Crystal, Symmetry, Case, Functional, Remark, Result
a free-standing (011) film of 4 cation layers cut from polar orthorhombic (Pca21) Hf0.5Zr0.5O2, -, "polar axis c, Hf and Zr in alternate planes, with 3 H2O taken up on each face and 1 × (H⁺ taken off on the positive face and H⁺ added on the negative face) per 37 Å² cell", r2SCAN on r2SCAN+rVV10 geometries, not checked against measurements, "specific surface energy (mean of both faces, relative to the crystal and free H2O at 0 K) -0.14 J m⁻²; formation energy relative to monoclinic P21/c bulk and gas-phase H2O at 0 K -28.2 meV per cation; E(parent bulk) − E(monoclinic P21/c bulk) 54.6 meV per cation; change in total energy per cell when the adsorbate-free film takes up H2O (negative if stabilizing) -8.983 eV"
(20-23)-oriented hexagonal elemental ruthenium surface, P6_3/mmc, "unreconstructed stepped surface, (10-11) terraces with closely spaced top two planes, edge termination second lowest in PBEsol energy, with 7-fold coordinated Ru as its least coordinated atom", RPBE on rescaled PBEsol geometries, not checked against measurements, specific surface energy 2.83 J m⁻²
freestanding (111)-oriented monoclinic ZrO2 (P21/c) thin film with a thickness of 8 cation layers, -, "4 H2O(ads) per side per cell, cell area 49 Å²", PBEsol on r2SCAN+rVV10 geometries, the same calculation in r2SCAN+rVV10 missed its lab check, "specific surface energy (mean of both faces, relative to the crystal and free H2O at 0 K) -0.23 J m⁻²; E_ads per H2O on the clean slab (negative if exothermic) -1.167 eV"
10-cation-layer free-standing (11-20) slab of hexagonal wurtzite GaN (P63mc), -, pristine surface, r2SCAN on r2SCAN+rVV10 geometries, not checked against measurements, specific surface energy (mean of both faces) 1.96 J m⁻²; energy relative to bulk wurtzite (P63mc) 350.7 meV per cation; magnitude of the vacuum potential step across the slab 0.00 eV
isolated slab of 3 cation layers cleaved from bulk brookite TiO2 parallel to (100), -, "indexing cell: 9.2 × 5.4 × 5.1 Å, adsorbates: none", one-shot HSE06 on r2SCAN+rVV10 orbitals and geometries, not checked against measurements, specific surface energy (mean of both faces) 0.97 J m⁻²
unsupported (100) nanosheet of 8 cation layers taken from cubic rock-salt MgO (Fm-3m), -, "cell: 2×2, cell area: 35 Å², H2O uptake: 2 per face per cell", PBEsol on r2SCAN+rVV10 geometries, the same calculation in r2SCAN+rVV10 missed its lab check, "specific surface energy (mean of both faces, relative to the crystal and free H2O at 0 K) 0.35 J m⁻²; E_ads per H2O on the clean slab (negative if exothermic) -0.712 eV"
freestanding (-111)-oriented monoclinic HfO2 (P21/c) thin film with a thickness of 5 cation layers, -, "1 NH3(ads) per side per cell, cell area 44 Å²", r2SCAN+rVV10, not checked against measurements, "specific surface energy (mean of both faces, relative to the crystal and free NH3 at 0 K) 0.99 J m⁻²; formation energy relative to monoclinic P21/c bulk and gas-phase NH3 at 0 K 269.0 meV per cation; E_ads per NH3 on the clean slab (negative if exothermic) -1.401 eV"
"freestanding corundum-type Al2O3 (α phase, R-3c) nanosheet with (01-12) faces and a thickness of 10 cation layers", -, "indexing cell: 4.8 × 4.8 × 13.0 Å, adsorbates: none", r2SCAN on r2SCAN+rVV10 geometries, not checked against measurements, "specific surface energy (mean of both faces) 1.95 J m⁻²; energy relative to the bulk α (corundum, R-3c) phase 296.4 meV per cation; magnitude of the vacuum potential step across the slab 0.00 eV"